Within r2SCAN+D3(BJ)-ATM, WMoO4 (P-6m2) is found to have a computed band-gap energy of 0.5 eV.

TiO2 (Fd-3m) (+2.25% biaxial (001) strain at constant perpendicular cell length) was studied in DFT (LDA), where its computed band-gap energy equals 3.1 eV. In the lab, unstrained TiO2 (phase not stated) shows a band gap of 3.0 eV (298 K).

InAlPSb (Pmm2) (+4.5% shear strain between [010] and [100]) was studied in GW (G0W0 from PBE), where its computed band-gap energy equals 0.6 eV.

Within DFT (LDA), tetragonal MoB ((001)-plane biaxial strain: -2.4%) is found to have a computed band-gap energy of 0.0 eV. In experiments on unstrained MoB (α, I41/amd), the band gap is 0 eV (metallic, no gap).

Al3Ga2P3As2 (R3m) was studied in DFT-PBEsol, where its computed band-gap energy equals 1.2 eV.

Within rSCAN, Ti2HfMoC4 (C2/m) ([010] axis strained uniaxially by -2.4%) is found to have a computed band-gap energy of 0.0 eV.

Within DFT-PBE, Sr2PNbO6 (P4/mmm) is found to have a computed band-gap energy of 0.0 eV.

LaInGa2S6 (P4/mmm) was studied in DFT-PBE, where its computed band-gap energy equals 0.0 eV.

Within WC, VWN2 (P4/mmm) is found to have a computed band-gap energy of 0.0 eV.

Within HSE06@PBE, ZrHfSiO6 (P2) (P = 1 GPa) is found to have a computed band-gap energy of 6.3 eV.

Within DFT-HSE06, InAl3P4 (R3m) is found to have a computed band-gap energy of 1.9 eV.

CdZnTe2 (P3m1) was studied in mBJ, where its computed band-gap energy equals 1.9 eV.

Within GW (G0W0 from PBE), ZrGeSi2O8 (Pm) is found to have a computed band-gap energy of 3.4 eV.

Within MS2, Ti2NbW3Al10 (P4mm) (+3% biaxial strain in the (110) plane, other dimensions held) is found to have a computed band-gap energy of 0.0 eV.

HfNb2CN2 (I4mm) was studied in DFT-r2SCAN, where its computed band-gap energy equals 0.0 eV.

rhombohedral Al4C3 (R-3m) was studied in GW (G0W0 from PBE), where its computed band-gap energy equals 2.1 eV. Measurements on it find a band gap of 3.0 eV (approximate value).

Cu2ZnSnSSe3 (Cm) (+3% biaxial strain in the (001) plane, other dimensions held) was studied in PBE+D3, where its computed band-gap energy equals 0.0 eV. As measured, Cu2ZnSn(S0.25Se0.75)4 (alloy, kesterite, I-4) has an optical gap of 1.1 eV (film, solar cell absorber, S/(S+Se) ratio by EDS, external quantum efficiency).

Ba2RuNbO6 (P4/mmm) (+2.4% biaxial (110) strain at constant perpendicular cell length) was studied in DFT-PBE, where its computed band-gap energy equals 0.0 eV.

Within HSE03, Sn3As2 (Pn-3m) (at the lattice parameters of Zn3As2) is found to have a computed band-gap energy of 0.0 eV.

HfSeTe (P-6m2) ((0001)-plane biaxial strain: -1.5%) was studied in r2SCAN+rVV10, where its computed band-gap energy equals 0.0 eV.

WO3 (P4/nmm) ((110)-plane biaxial strain: -1.5%) was studied in GW (G0W0 from PBE), where its computed band-gap energy equals 1.1 eV. Experiment gives WO3 (P21/c) a band gap of 2.7 eV (n-type).

Within revPBE, PtCdC2 (P4/nmm) (at 15 GPa) is found to have a computed band-gap energy of 0.0 eV.

Within HSEsol, HfZrTi2O8 (Pm) is found to have a computed band-gap energy of 4.8 eV.

Within DFT-r2SCAN, ZrGeO4 (C2/m) is found to have a computed band-gap energy of 4.5 eV.

Within DFT-r2SCAN, cubic CsSnBr3 (Pm-3m) ((001)-plane biaxial strain: +0.8%) is found to have a computed band-gap energy of 0.6 eV.

Within DFT-r2SCAN, Ba3Y2O6 (I4/mmm) is found to have a computed band-gap energy of 3.0 eV.

Within r2SCANh, Sr3SiSe (P3m1) (P = 4 GPa) is found to have a computed band-gap energy of 1.2 eV.

TiCoMoAl (F-43m) was studied in LDA (VWN), where its computed band-gap energy equals 0.0 eV.

Within HSE06@PBE, LaYGa2O6 (P-3m1) is found to have a computed band-gap energy of 4.0 eV.

In4As3P (P-43m) ([001] axis strained uniaxially by +1.5%) was studied in DFT-PBEsol, where its computed band-gap energy equals 0.0 eV.

Within DFT-PBE, SnGeSi (Imm2) ((100)-plane biaxial strain: +1.6%) is found to have a computed band-gap energy of 0.0 eV.

WTi3SSe7 (P3m1) was studied in LDA+SOC, where its computed band-gap energy equals 0.0 eV.